pristine W(110), one impact of a neutral 25 eV H atom, normal incidence, aimed 0.1 Å from the topmost W atom, impact parameters 0.10 Å to top-layer W and 1.48 Å to W lying 2.1 Å below the top, slab temperature 0 K, depth measured from the topmost host atom (negative above it) by r²SCAN molecular dynamics (remark: one trajectory, not a mean; leaves out the loss to the electrons, which may be larger) => depth of the impinging particle after 0.1 fs of simulation time -2.86 Å, depth of the impinging particle after 1 fs of simulation time -2.23 Å, depth of the impinging particle after 1.9 fs of simulation time -1.60 Å, depth of the impinging particle after 2.8 fs of simulation time -0.98 Å, depth of the impinging particle after 3.4 fs of simulation time -0.80 Å, depth of the impinging particle after 4.4 fs of simulation time -1.19 Å